Simulation summary

| Compound | Symmetry | System | Method | Remark | Result |
|---|---|---|---|---|---|
| HfRh | No. 221 | r2SCAN lattice parameters and atomic positions | HSE | the lattice has imaginary phonons at 295 K in one or more functionals | product ρλ of resistivity and mean free path (constant mean free path) 6.34 ×10⁻¹⁶ Ω m² |
| Ba5Ga5Pb | P-6m2 | r2SCAN structure | LAK | - | product ρλ of resistivity and mean free path (constant mean free path, along a) 34.8 ×10⁻¹⁶ Ω m²; product ρλ of resistivity and mean free path (constant mean free path, along c) 43.4 ×10⁻¹⁶ Ω m²; product ρλ of resistivity and mean free path (constant mean free path, from the conductivity's mean over directions) 37.2 ×10⁻¹⁶ Ω m² |
| Hf4CuP | P4/mcc | r2SCAN structure | GGA-PBEsol | - | product ρλ of resistivity and mean free path (constant mean free path, along a) 18.2 ×10⁻¹⁶ Ω m²; product ρλ of resistivity and mean free path (constant mean free path, along c) 12.2 ×10⁻¹⁶ Ω m²; product ρλ of resistivity and mean free path (constant mean free path, from the conductivity's mean over directions) 15.7 ×10⁻¹⁶ Ω m² |
| Bi2O4Pd | No. 108 | r2SCAN lattice parameters and atomic positions | GGA-PBEsol | it has a gap, or nearly one, in some functional, so may be no metal | product ρλ of resistivity and mean free path (constant mean free path, along a) 56.7 ×10⁻¹⁶ Ω m²; product ρλ of resistivity and mean free path (constant mean free path, along c) 47.8 ×10⁻¹⁶ Ω m²; product ρλ of resistivity and mean free path (constant mean free path, from the conductivity's mean over directions) 53.4 ×10⁻¹⁶ Ω m² |
| CaIn4Ni | No. 63 | r2SCAN-relaxed structure, a < c < b | r²SCAN | - | product ρλ of resistivity and mean free path (constant mean free path, along a) 12.3 ×10⁻¹⁶ Ω m²; product ρλ of resistivity and mean free path (constant mean free path, along b) 21.8 ×10⁻¹⁶ Ω m²; product ρλ of resistivity and mean free path (constant mean free path, along c) 16.9 ×10⁻¹⁶ Ω m²; product ρλ of resistivity and mean free path (constant mean free path, from the conductivity's mean over directions) 16.1 ×10⁻¹⁶ Ω m² |
| Ni5Sb2 | No. 12 | relaxed using the r2SCAN functional, b the shortest axis and a the longest | HSE | - | product ρλ of resistivity and mean free path (constant mean free path, from the conductivity's mean over directions) 9.76 ×10⁻¹⁶ Ω m² |
| delta-Al3Pd2 | - | - | GGA-PBEsol | not checked against measurements | product ρλ of resistivity and mean free path (constant mean free path, along a) 12.6 ×10⁻¹⁶ Ω m²; product ρλ of resistivity and mean free path (constant mean free path, along c) 18.5 ×10⁻¹⁶ Ω m²; product ρλ of resistivity and mean free path (constant mean free path, averaged over directions) 14.1 ×10⁻¹⁶ Ω m² |
| Ag2InMg | No. 225 | r2SCAN lattice parameters and atomic positions | r²SCAN + SOC | the lattice has imaginary phonons at 295 K in one or more functionals | product ρλ of resistivity and mean free path (constant mean free path) 12.2 ×10⁻¹⁶ Ω m² |
| Au2Ga | No. 36 | r2SCAN-relaxed structure, a < c < b | LAK | - | product ρλ of resistivity and mean free path (constant mean free path, along a) 23.0 ×10⁻¹⁶ Ω m²; product ρλ of resistivity and mean free path (constant mean free path, along b) 25.1 ×10⁻¹⁶ Ω m²; product ρλ of resistivity and mean free path (constant mean free path, along c) 27.0 ×10⁻¹⁶ Ω m²; product ρλ of resistivity and mean free path (constant mean free path, from the conductivity's mean over directions) 24.9 ×10⁻¹⁶ Ω m² |
| LiIrB | Fddd | r2SCAN structure, axes a < b < c | r²SCAN | - | product ρλ of resistivity and mean free path (constant mean free path, along a) 56.5 ×10⁻¹⁶ Ω m²; product ρλ of resistivity and mean free path (constant mean free path, along b) 41.7 ×10⁻¹⁶ Ω m²; product ρλ of resistivity and mean free path (constant mean free path, along c) 80.6 ×10⁻¹⁶ Ω m²; product ρλ of resistivity and mean free path (constant mean free path, from the conductivity's mean over directions) 55.5 ×10⁻¹⁶ Ω m² |
| Chevrel phase LiMo6Se8 | R-3 | r2SCAN structure | r²SCAN | - | product ρλ of resistivity and mean free path (constant mean free path, along a) 42.1 ×10⁻¹⁶ Ω m²; product ρλ of resistivity and mean free path (constant mean free path, along c) 46.1 ×10⁻¹⁶ Ω m²; product ρλ of resistivity and mean free path (constant mean free path, from the conductivity's mean over directions) 43.3 ×10⁻¹⁶ Ω m² |
| InLaPt4 | No. 216 | r2SCAN lattice parameters and atomic positions | LAK | - | product ρλ of resistivity and mean free path (constant mean free path) 20.7 ×10⁻¹⁶ Ω m² |
| LaPt | No. 63 | r2SCAN-relaxed structure, a < c < b | HSE | - | product ρλ of resistivity and mean free path (constant mean free path, along a) 12.0 ×10⁻¹⁶ Ω m²; product ρλ of resistivity and mean free path (constant mean free path, along b) 16.5 ×10⁻¹⁶ Ω m²; product ρλ of resistivity and mean free path (constant mean free path, along c) 8.82 ×10⁻¹⁶ Ω m²; product ρλ of resistivity and mean free path (constant mean free path, from the conductivity's mean over directions) 11.7 ×10⁻¹⁶ Ω m² |
| Ba3CrN3 | No. 176 | r2SCAN lattice parameters and atomic positions | GGA-PBEsol | the structure isn't fully relaxed | product ρλ of resistivity and mean free path (constant mean free path, along a) 1190 ×10⁻¹⁶ Ω m²; product ρλ of resistivity and mean free path (constant mean free path, along c) 40.1 ×10⁻¹⁶ Ω m²; product ρλ of resistivity and mean free path (constant mean free path, from the conductivity's mean over directions) 113 ×10⁻¹⁶ Ω m² |
| GeNiPt2 | No. 69 | relaxed using the r2SCAN functional, a the shortest axis and c the longest | GGA-PBEsol | - | product ρλ of resistivity and mean free path (constant mean free path, along a) 53.6 ×10⁻¹⁶ Ω m²; product ρλ of resistivity and mean free path (constant mean free path, along b) 42.4 ×10⁻¹⁶ Ω m²; product ρλ of resistivity and mean free path (constant mean free path, along c) 50.1 ×10⁻¹⁶ Ω m²; product ρλ of resistivity and mean free path (constant mean free path, from the conductivity's mean over directions) 48.2 ×10⁻¹⁶ Ω m² |
| B5Ca2Os3 | No. 5 | relaxed using the r2SCAN functional, b the shortest axis and a the longest | HSE | - | product ρλ of resistivity and mean free path (constant mean free path, from the conductivity's mean over directions) 26.2 ×10⁻¹⁶ Ω m² |
| AuBa | No. 62 | relaxed using the r2SCAN functional, b the shortest axis and a the longest | GGA-PBEsol | - | product ρλ of resistivity and mean free path (constant mean free path, along a) 29.6 ×10⁻¹⁶ Ω m²; product ρλ of resistivity and mean free path (constant mean free path, along b) 20.5 ×10⁻¹⁶ Ω m²; product ρλ of resistivity and mean free path (constant mean free path, along c) 28.9 ×10⁻¹⁶ Ω m²; product ρλ of resistivity and mean free path (constant mean free path, from the conductivity's mean over directions) 25.6 ×10⁻¹⁶ Ω m² |
| B27 titanium monosilicide | - | relaxed using the r2SCAN functional, b the shortest axis and a the longest | r²SCAN | - | product ρλ of resistivity and mean free path (constant mean free path, along a) 32.2 ×10⁻¹⁶ Ω m²; product ρλ of resistivity and mean free path (constant mean free path, along b) 29.6 ×10⁻¹⁶ Ω m²; product ρλ of resistivity and mean free path (constant mean free path, along c) 31.9 ×10⁻¹⁶ Ω m²; product ρλ of resistivity and mean free path (constant mean free path, from the conductivity's mean over directions) 31.2 ×10⁻¹⁶ Ω m² |
| elemental potassium | No. 63 | relaxed using the r2SCAN functional, a the shortest axis and c the longest | r²SCAN | in the main functional it relaxed into a higher symmetry | product ρλ of resistivity and mean free path (constant mean free path, along a) 22.9 ×10⁻¹⁶ Ω m²; product ρλ of resistivity and mean free path (constant mean free path, along b) 23.0 ×10⁻¹⁶ Ω m²; product ρλ of resistivity and mean free path (constant mean free path, along c) 23.1 ×10⁻¹⁶ Ω m²; product ρλ of resistivity and mean free path (constant mean free path, from the conductivity's mean over directions) 23.0 ×10⁻¹⁶ Ω m² |
| CaAuCd | Pnma | r2SCAN structure, axes b < a < c | r²SCAN + SOC | - | product ρλ of resistivity and mean free path (constant mean free path, along a) 21.4 ×10⁻¹⁶ Ω m²; product ρλ of resistivity and mean free path (constant mean free path, along b) 14.6 ×10⁻¹⁶ Ω m²; product ρλ of resistivity and mean free path (constant mean free path, along c) 20.6 ×10⁻¹⁶ Ω m²; product ρλ of resistivity and mean free path (constant mean free path, from the conductivity's mean over directions) 18.3 ×10⁻¹⁶ Ω m² |
| orthorhombic molybdenum digermanide | - | structure optimized with r2SCAN, axes chosen so that c > a > b | HSE | its Fermi surface is small, so slight doping could change this greatly | product ρλ of resistivity and mean free path (constant mean free path, along a) 158 ×10⁻¹⁶ Ω m²; product ρλ of resistivity and mean free path (constant mean free path, along b) 188 ×10⁻¹⁶ Ω m²; product ρλ of resistivity and mean free path (constant mean free path, along c) 191 ×10⁻¹⁶ Ω m²; product ρλ of resistivity and mean free path (constant mean free path, from the conductivity's mean over directions) 178 ×10⁻¹⁶ Ω m² |
| Nb3Te | Pm-3n | r2SCAN structure | LAK | - | product ρλ of resistivity and mean free path (constant mean free path) 13.3 ×10⁻¹⁶ Ω m² |
| B2Ir2Zn | No. 139 | r2SCAN lattice parameters and atomic positions | LAK | - | product ρλ of resistivity and mean free path (constant mean free path, along a) 28.6 ×10⁻¹⁶ Ω m²; product ρλ of resistivity and mean free path (constant mean free path, along c) 152 ×10⁻¹⁶ Ω m²; product ρλ of resistivity and mean free path (constant mean free path, from the conductivity's mean over directions) 39.3 ×10⁻¹⁶ Ω m² |
| BaPt5 | No. 191 | r2SCAN lattice parameters and atomic positions | r²SCAN + SOC | - | product ρλ of resistivity and mean free path (constant mean free path, along a) 20.0 ×10⁻¹⁶ Ω m²; product ρλ of resistivity and mean free path (constant mean free path, along c) 12.8 ×10⁻¹⁶ Ω m²; product ρλ of resistivity and mean free path (constant mean free path, from the conductivity's mean over directions) 16.8 ×10⁻¹⁶ Ω m² |